First-principles data

1. Cu10Ag4PtNi in Pm, no. 6: OFR2 (remark: doubtful: it includes the strain energy of another functional's geometry) formation energy referenced to the R3m phases of NiAg2Cu5 and PtAg2Cu5 -10.15 meV atom⁻¹
2. Ir4Cu in I4/m: WC mean density of states in a window of roughly ±0.4 eV centred on E_F 0.931 states/eV per atom
3. inverse Heusler Fe2CoSi in F-43m, (110) surface, 5.9 Å film: HISS mean density of states in a window of roughly ±0.2 eV centred on E_F 0.234 states/eV per atom, spin polarisation in the vicinity of the Fermi level 36.75 %, largest local magnetic moment (spin contribution) 3.248 μB
4. Co3Si2 in P-6m2, no. 187, neutral Co-site vacancy (next to 5 Co and 6 Si), Co-rich limit, 30-atom supercell: DFT (PBEsol) ΔE_f 1.7 eV
5. Zr8Sc in P6/mmm, no. 191, (10-10)-oriented surface, slab thickness = 14.9 Å: hybrid DFT (HSE06) mean density of states in a window of roughly ±0.2 eV centred on E_F 0.871 states/eV per atom
6. AgCuAl2Te4 in I-42m, (100) surface, 9.1 Å film: DFT (PBEsol) specific surface energy 0.8 J m⁻²
7. Pd8Gd3LaCd4 in Pm-3m, no. 221: DFT (PBEsol) mean density of states in a window of roughly ±0.4 eV centred on E_F 0.571 states/eV per atom, spin polarisation in the vicinity of the Fermi level -3.24 %, largest local magnetic moment (spin contribution) 6.819 μB
8. Pt8Ge in I4/mmm, no. 139, (100)-oriented surface, slab thickness = 4.1 Å: r²SCAN+SOC (remark: doubtful: it includes the strain energy of another functional's geometry) specific surface energy 2.1 J m⁻²